First-principles data

compound & space group & theory & result & experiment \\
\hline
CsBaLaIrO6 & F-43m & DFT-r2SCAN & calculated density 7.19 g/cm³; ΔE vs. competing phases 9 meV atom⁻¹; cohesive energy (E$_{coh}$) 5.26 eV atom⁻¹ & - \\
Al$_{2}$Fe$_{2}$Mn$_{2}$MoTa & No. 166 & DFT-r2SCAN & calculated density 8.47 g/cm³; cohesive energy (E$_{coh}$) 4.73 eV atom⁻¹; density of states at the Fermi energy 0.587 per eV per atom & - \\
Au$_{3}$Mn$_{2}$Sb$_{3}$ & No. 123 & r²SCAN+rVV10 & calculated density 10.46 g/cm³; ΔE vs. competing phases 121 meV atom⁻¹; cohesive energy (E$_{coh}$) 3.42 eV atom⁻¹; density of states at the Fermi energy 0.33 per eV per atom & - \\
CrGa4Ge & C2/m & DFT-r2SCAN & calculated density 6.08 g/cm³; ΔE vs. competing phases 59 meV atom⁻¹; cohesive energy (E$_{coh}$) 3.15 eV atom⁻¹; density of states at the Fermi energy 0.17 per eV per atom & - \\
MoAgAsS & P63mc & DFT-r2SCAN & calculated density 6.83 g/cm³; ΔE vs. competing phases 61 meV atom⁻¹; cohesive energy (E$_{coh}$) 3.99 eV atom⁻¹ & - \\
SnCoBi$_{2}$O$_{6}$ & No. 14 & r²SCAN+U+rVV10 & calculated density 8.69 g/cm³; ΔE vs. competing phases 18 meV atom⁻¹ & - \\
Sb$_{2}$SiS$_{5}$ & No. 2 & r²SCAN+rVV10 & calculated density 3.42 g/cm³; cohesive energy (E$_{coh}$) 3.70 eV atom⁻¹ & - \\
NiSi$_{3}$ & No. 166 & DFT-r2SCAN & calculated density 3.77 g/cm³; ΔE vs. competing phases 55 meV atom⁻¹; cohesive energy (E$_{coh}$) 4.87 eV atom⁻¹; density of states at the Fermi energy 0.21 per eV per atom & - \\
V$_{2}$Ga$_{2}$S$_{5}$ & No. 164 & DFT-r2SCAN & calculated density 3.77 g/cm³; ΔE vs. competing phases 29 meV atom⁻¹; cohesive energy (E$_{coh}$) 4.34 eV atom⁻¹ & - \\
AuCrMg$_{2}$ & No. 225 & DFT-r2SCAN & calculated density 7.04 g/cm³; ΔE vs. competing phases 178 meV atom⁻¹; cohesive energy (E$_{coh}$) 2.79 eV atom⁻¹; density of states at the Fermi energy 0.31 per eV per atom & - \\
Ag2S2O5 & C2 & r²SCAN+rVV10 & calculated density 4.64 g/cm³; ΔE vs. competing phases 64 meV atom⁻¹; cohesive energy (E$_{coh}$) 3.90 eV atom⁻¹ & - \\
B$_{2}$O$_{3}$ (boron trioxide) & No. 199 & DFT-r2SCAN & calculated density 0.53 g/cm³; ΔE vs. competing phases 38 meV atom⁻¹; cohesive energy (E$_{coh}$) 6.69 eV atom⁻¹ & B2O3 (amorphous): density 1812 kg/m³ (298 K); B2O3 (phase not stated): cohesive energy 748.81 kcal/mol (single crystal, 0 K) \\